HSE03 predicts that lithium scandium oxide [I41/amd, tetragonal] has a computed largest gap near E_F of 5.471 eV and a computed ε(lowest unoccupied) − ε(highest occupied) of 5.471 eV.
DFT (PBE) gives the bismuth gold oxide BiAuO3 [Ama2, orthorhombic] a computed largest gap near E_F of 0.781 eV and a computed ε(lowest unoccupied) − ε(highest occupied) of 0.781 eV.
HSE06@PBE gives a phosphorus atom occupying an antimony lattice site (P_Sb) (site 3 of 6) in indium aluminum antimonide InAlSb2 [P3m1, trigonal] (substitution level 1/18) a computed largest gap near E_F of 0.966 eV and a computed ε(lowest unoccupied) − ε(highest occupied) of 0.966 eV.
HSE06+D3(BJ) gives Ga3P2As [P-4m2, tetragonal] a computed largest gap near E_F of 2.059 eV and a computed ε(lowest unoccupied) − ε(highest occupied) of 2.059 eV.